Computed values

Calculations on Ru-doped 2H-MoSe<sub>2</sub> (P63/mmc) with 4.17% of Mo sites substituted (6.7×10²⁰ cm⁻³) (bulk vdW solid, neutral dopant array, undoped-host lattice parameters from r2SCAN+rVV10, site point group mm2, SOC off) with r²SCAN on r²SCAN+rVV10 geometries (remark: not checked against measurements; another form is close in energy, and other methods may prefer it) yield a calculated average second-lowest impurity-band energy in the gap above the valence-band edge of 1.00 eV, a calculated lower edge of the second-lowest in-gap impurity band relative to the valence band maximum of 0.87 eV, a calculated top of the second-lowest impurity-state band lying in the gap relative to the valence band maximum of 1.08 eV, a filling of the second-lowest impurity band in the gap of 0.0 %, a Ru projection of the second impurity band up from the bottom of the gap of 24 % and a Ru neighbor projection of the second-lowest in-gap impurity band of 12 %.

With r2SCAN, we obtain for Ti-substituted 3C-SiC (F-43m) at a doping level of 1.5×10²¹ atoms/cm³ (3.12% of C lattice positions) (periodic dopant array, charge state q = 0, cell fixed to the undoped r2SCAN lattice, local symmetry 3m, no SOC) (remark: not checked against measurements) a calculated average second-lowest impurity-band energy in the gap above the valence-band edge of 1.86 eV, a calculated lower edge of the second-lowest in-gap impurity band relative to the valence band maximum of 1.45 eV, a calculated top of the second-lowest impurity-state band lying in the gap relative to the valence band maximum of 2.00 eV, a filling of the second-lowest impurity band in the gap of 100 %, a Ti projection of the second impurity band up from the bottom of the gap of 43 % and a Ti neighbor projection of the second-lowest in-gap impurity band of 22 %.

Calculations on Pb-substituted 3C-SiC (F-43m) at a doping level of 1.5×10²¹ atoms/cm³ (3.12% of C lattice positions) (periodically doped with neutral impurities, r2SCAN cell parameters from before doping, excluding SOC) with r2SCAN (remark: not checked against measurements; the valence band edge is ill-defined) yield a calculated average second-lowest impurity-band energy in the gap above the valence-band edge of 0.99 eV, a calculated lower edge of the second-lowest in-gap impurity band relative to the valence band maximum of 0.85 eV, a calculated top of the second-lowest impurity-state band lying in the gap relative to the valence band maximum of 1.21 eV, a filling of the second-lowest impurity band in the gap of 100 %, a Pb projection of the second impurity band up from the bottom of the gap of 31 % and a Pb neighbor projection of the second-lowest in-gap impurity band of 20 %.

Calculations on 4H-SiC (P63mc) with Ti on 1.56% of the C sites (7.6×10²⁰ cm⁻³) (periodic array of neutral dopants, site beside 4 Si (quasi-cubic), at the undoped r2SCAN lattice, site symmetry m, no spin-orbit coupling) with HSE06 on r²SCAN geometries (remark: not checked against measurements) yield a calculated average second-lowest impurity-band energy in the gap above the valence-band edge of 1.83 eV, a calculated lower edge of the second-lowest in-gap impurity band relative to the valence band maximum of 1.74 eV, a calculated top of the second-lowest impurity-state band lying in the gap relative to the valence band maximum of 1.88 eV, a filling of the second-lowest impurity band in the gap of 100 %, a Ti projection of the second impurity band up from the bottom of the gap of 48 % and a Ti neighbor projection of the second-lowest in-gap impurity band of 23 %.

Calculations on orthorhombic Pmc2₁ MgZnO<sub>2</sub> with Ge at 1.3×10²¹ cm⁻³ on 6.25% of Zn sites (ordered alloy, neutral dopants (periodic supercell), pristine r2SCAN lattice, site symmetry C<sub>s</sub>, spin-orbit coupling excluded) with r2SCAN (remark: not checked against measurements; another form is close in energy, and other methods may prefer it) yield a calculated average second-lowest impurity-band energy in the gap above the valence-band edge of 1.52 eV, a calculated lower edge of the second-lowest in-gap impurity band relative to the valence band maximum of 1.35 eV, a calculated top of the second-lowest impurity-state band lying in the gap relative to the valence band maximum of 1.57 eV, a filling of the second-lowest impurity band in the gap of 100 %, a Ge projection of the second impurity band up from the bottom of the gap of 25 % and a Ge neighbor projection of the second-lowest in-gap impurity band of 50 %.